First-principles data

MACE-MPA-0 (machine-learned potential) run on SnMgSe2 [P4/mmm] finished: formation energy = -0.8 eV per atom
PET-OMat-S (machine-learned potential) run on MoWS2Se2 [P-6m2] (remark: doubtful: it includes the strain energy of another functional's geometry) finished: formation energy = -0.7 eV per atom